Formula	Symmetry	Case	Theory	Remark	Defect formation enthalpy ΔH_f [eV]
Ga₅As₄Sb	Cm	neutral As on the Ga site (As_{Ga}) (site 5 of 5), 30-atom cell, from the pure elements	DFT-PBE	doubtful: it includes the strain energy of another functional's geometry	1.65
Hf4TiS10	P-1	neutral S vacancy (site 2 of 5), 30-atom cell, from the pure elements	optB88-vdW	doubtful: it includes the strain energy of another functional's geometry	3.91
SnBiSbSe₄	R3m	neutral vacant Sb site (Va_{Sb}), 28-atom cell, from the pure elements	SevenNet-l3i5 (machine-learned potential)	doubtful: it includes the strain energy of another functional's geometry	0.56
NaAgTe	P4/nmm	neutral Te interstitial, 24-atom cell, from the pure elements	PBE+D3(BJ)	doubtful: it includes the strain energy of another functional's geometry	1.30
WMoSTe₃	P3m1	neutral vacant Mo site (Va_{Mo}), 24-atom cell, from the pure elements	DFT (LDA)	doubtful: it includes the strain energy of another functional's geometry	2.97
PtNiSi₂	Pmn2₁	neutral Si on the Pt site (Si_{Pt}), 32-atom cell, from the pure elements	DFT-r2SCAN	doubtful: it includes the strain energy of another functional's geometry	3.37
HfZr₃O₈	Amm2	neutral vacant O site (Va_{O}) (site 1 of 6), 24-atom cell, from the pure elements	DFT-PBEsol	-	6.26
Hf₄CN₃	Pm-3m	neutral N on the C site (N_{C}), 32-atom cell, from the pure elements	PET-OMat-S (machine-learned potential)	-	-1.39
Cd₄SSeTe₂	R3m	neutral vacant Se site (Va_{Se}), 32-atom cell, from the pure elements	DFT-PBE	-	2.67
Si₂CGe	Pmm2	neutral C on the Si site (C_{Si}) (next to 2 Ge and 2 Si), 32-atom cell, from the pure elements	DFT-PBE	-	0.01
In2Si2O7	C2/m	neutral O vacancy (site 2 of 3), 33-atom cell, from the pure elements	DFT-PBE	-	5.10
ZrTaC₂	R-3m	neutral Zr on the Ta site (Zr_{Ta}), 28-atom cell, from the pure elements	PET-MAD-S 1.6 (machine-learned potential)	-	-0.61
Si₇Ge₆Sn	Cm	neutral H interstitial defect (Hᵢ), 42-atom cell, from the pure elements	PET-OMat-S (machine-learned potential)	-	1.10
Sn₂GeSeTe₂	P3m1	neutral Ge on the Sn site (Ge_{Sn}) (next to 6 Te), 24-atom cell, from the pure elements	DFT-r2SCAN	-	0.44
Mo₂CuAl₅	P4/mmm	neutral Al on the Mo site (Al_{Mo}) (next to 12 Al), 32-atom cell, from the pure elements	MACE-MPA-0 (machine-learned potential)	-	1.31
TaWSSe₃	P3m1	neutral W on the Se site (W_{Se}) (site 1 of 3), 24-atom cell, from the pure elements	PET-OMat-S (machine-learned potential)	doubtful: it includes the strain energy of another functional's geometry	4.79
InGa₂Al₂N₅	Cm	neutral vacant Ga site (Va_{Ga}) (site 2 of 2), 30-atom cell, from the pure elements	DFT-PBEsol	-	7.46
Mo₄S₅Se₃	Pm	neutral Se on the S site (Se_{S}) (site 4 of 5), 24-atom cell, from the pure elements	vdW-DF-cx	doubtful: it includes the strain energy of another functional's geometry	0.55
Ga₃Al₂Sb₅	Cm	neutral vacant Sb site (Va_{Sb}) (site 3 of 5), 30-atom cell, from the pure elements	PET-OMat-S (machine-learned potential)	-	2.67
Cu8Sb3As	P4mm	neutral As-on-Sb antisite (site 3 of 3), 24-atom cell, from the pure elements	DFT-PBEsol	-	-0.01
In₂Al₂P₃As	Cm	neutral vacant P site (Va_{P}) (next to 1 Al and 3 In), under +0.5% of biaxial strain in the (001) plane (on the ordered crystal's own axes), 48-atom cell, from the pure elements	DFT-PBE	doubtful: it includes the strain energy of another functional's geometry	2.54
Mg4P2Se	P4/mmm	neutral P vacancy, 28-atom cell, from the pure elements	rSCAN	doubtful: it includes the strain energy of another functional's geometry	0.11
Mo2SSe3	P3m1	neutral S interstitial, 24-atom cell, from the pure elements	PET-OMat-S+D3(BJ) (machine-learned potential)	-	2.48
HfTiSi4	Amm2	neutral Ti vacancy, under -2.4% of biaxial strain in the (010) plane (on the ordered crystal's own axes), 30-atom cell, from the pure elements	PET-MAD-S 1.6 (machine-learned potential)	-	3.03
Hf₂ZrGeO₈	P2/m	neutral Zr on the Hf site (Zr_{Hf}), 24-atom cell, from the pure elements	MACE-MPA-0 (machine-learned potential)	-	0.67
Au₃Ag	R-3m	neutral vacant Ag site (Va_{Ag}), 32-atom cell, Au-rich	DFT-r2SCAN	-	0.60
RuRhAl	I4mm	neutral Ru vacancy, 27-atom cell, from the pure elements	DFT-PBE	-	0.67
TiPtSe₄	P-3m1	neutral vacant Se site (Va_{Se}) (site 2 of 4), 36-atom cell, from the pure elements	PBE+D3(BJ)	-	1.80
fluorite-type CoSi₂	-	neutral Si on the Co site (Si_{Co}), 24-atom cell, Co-rich	TPSS	doubtful: it includes the strain energy of another functional's geometry	3.06
Sn₂SSeTe₂	P3m1	neutral Sn on the Te site (Sn_{Te}) (site 2 of 2), 24-atom cell, from the pure elements	PBE+D3(BJ)	-	-0.23
SnGe₇	P3m1	neutral vacant Sn site (Va_{Sn}), 32-atom cell, Ge-rich	DFT-PBE	doubtful: it includes the strain energy of another functional's geometry	1.37
TiPtSi	Pnma	neutral Ti on the Pt site (Ti_{Pt}), 24-atom cell, from the pure elements	DFT-PBE	-	1.30